DFT results

Within r2SCAN and r2SCAN+rVV10, HfTeSe4 (C2/m) is found to have a clamped-ion dielectric permittivity ε(∞) of 13.9, a lattice contribution to the static dielectric constant of 42.3, an optical refractive index of 3.73, a Δn of 1.582, a sub-bandgap reflectance of 0.333 and an electronic polarizability αe of 31.1 Å³ per formula unit.